DFT results

## Ta₂ZnSO₅ (Pm, #6), distant pair
DFT-PBEsol results
pair interaction energy (negative = attractive): -0.283 eV

## SnGaIn₆P₆ (R3, #146), distant pair
DFT (LDA) results
remark: doubtful: it includes the strain energy of another functional's geometry
pair interaction energy (negative = attractive): -0.334 eV

## Rb5SrK2Zn4Ge4 (P1), close pair
DFT-PBEsol results
remark: doubtful: the reference from which the result counts may be unsound
pair interaction energy (negative = attractive): -0.122 eV

## WTa₃Ca₃N₇Cl (Cm, #8), pair arrangement: intermediate
DFT-r2SCAN results
remark: doubtful: the cells may differ in a second way, such as a distortion that only some of them made, so their differences needn't come from the stated change
pair interaction energy (negative = attractive): -3.396 eV

## Ir₈SiO₁₅ (P1, #1), distant pair
DFT-HSE06 results
remark: doubtful: it includes the strain energy of another functional's geometry
pair interaction energy (negative = attractive): -0.453 eV

## PbAl₇Cu₄Ca (C2, #5), dopants on nearby sites
r2SCAN+rVV10+SOC results
remark: doubtful: it includes the strain energy of another functional's geometry
pair interaction energy (negative = attractive): 0.038 eV

## AgZn₈Se₉ (Cm, #8), pair arrangement: intermediate
DFT-HSE06 results
remark: doubtful: it includes the strain energy of another functional's geometry
pair interaction energy (negative = attractive): -0.105 eV

## MnTi₉Ge₇ (P-31m, #162), distant pair
HSEsol results
remark: doubtful: it includes the strain energy of another functional's geometry
pair interaction energy (negative = attractive): 0.208 eV

## Ta₇YSe₄ (C2/m, #12), dopants on nearby sites
DFT (LDA) results
remark: doubtful: it includes the strain energy of another functional's geometry
pair interaction energy (negative = attractive): -0.201 eV

## CdHf₅Si₄ (P4/m, #83), pair arrangement: intermediate
DFT (LDA) results
remark: doubtful: it includes the strain energy of another functional's geometry
pair interaction energy (negative = attractive): -0.205 eV

## In₄S₅Br, ultrathin sheet, pair arrangement: intermediate
MACE-MPA-0 (machine-learned potential) results
pair interaction energy (negative = attractive): 0.389 eV

## ordered Hg₀.₂₅Zn₀.₇₅Se₀.₁₂₅S₀.₈₇₅ (Pm, #6), distant pair
DFT-r2SCAN results
pair interaction energy (negative = attractive): -0.012 eV

## ordered Cd₁.₅Zn₆.₅AuSe₆Te₃ (Cm, #8), pair arrangement: intermediate
DFT-PBEsol results
remark: doubtful: the reference from which the result counts may be unsound
pair interaction energy (negative = attractive): -0.176 eV

## Ir₄Mo₁₁Cd (P1, #1), pair arrangement: intermediate
PET-OMat-S (machine-learned potential) results
pair interaction energy (negative = attractive): 0.116 eV

## AlNb₇B₆ (P-1, #2), distant pair
PET-MAD-S 1.6 (machine-learned potential) results
remark: doubtful: the cell, or its vacuum, may be too small for this result
pair interaction energy (negative = attractive): -0.154 eV

## PtCo₂Ni₂Fe₁₁ (P4/mmm, #123), pair arrangement: intermediate
PET-OMat-S (machine-learned potential) results
pair interaction energy (negative = attractive): 0.043 eV